First-principles data

gaseous AlMe2(NiPr2)⁺, doublet, cation of: (diisopropylamido)dimethylaluminium | ωB97X-D3(BJ) | Al-C distance (center to ligand): 1.926 Å | Al-N distance: 1.933 Å | C-Al-C angle: 136 degrees | C-Al-N angle: 112 degrees
gallium arsenide (No. 216), sheared along [1-10] on (110), cell otherwise free to relax | r²SCAN | true shear stress (at 1.4% shear strain): 0.46 GPa | true shear stress (at 3.5% shear strain): 1.16 GPa | true shear stress (at 7% shear strain): 2.29 GPa | true shear stress (at 10.5% shear strain): 3.35 GPa | true shear stress (at 14% shear strain): 4.32 GPa | true shear stress (at 17.5% shear strain): 5.17 GPa
reaction Rh(cod)(Cp)* → Rh(cyclo[CH2CH2CHCHCH2CHCHCH])(Cp)* + H* on Rh(111) precovered with 10.2 H per nm², 1.57 nm² cell, cod: 1,5-cyclooctadiene | r2SCAN+rVV10//rev-vdW-DF2 (remark: the same calculation in rev-vdW-DF2 missed its lab check on clean surfaces' barriers; any barrier to entering the layer is left out; the slab's lower magnetic state isn't used) | energy of the transition state relative to the gas-phase reactant: -0.90 eV
a-In–Ga–Zn–O with cation ratio In:Ga:Zn = 1:3:6, O atom (bonded to 1 In and 3 Zn; to 1 In and 2 Zn without the defect; 2.84 Å from the defect) at interstitial H (charge -1; as a hydroxyl; nearest metals Zn at 2.5 Å, Zn at 2.6 Å, In at 2.7 Å, Ga at 3.0 Å and Zn at 3.0 Å) | HSE06 on r2SCAN geometries (remark: such values missed their lab check; a learned potential made the glass; it may ionize in a larger cell; metals trap two of the electrons, and in HSE06 such forms are almost never as stable as charge +1; includes a lasting rearrangement of the glass) | quadrupole coupling C_Q of ¹⁷O: 4.55 MHz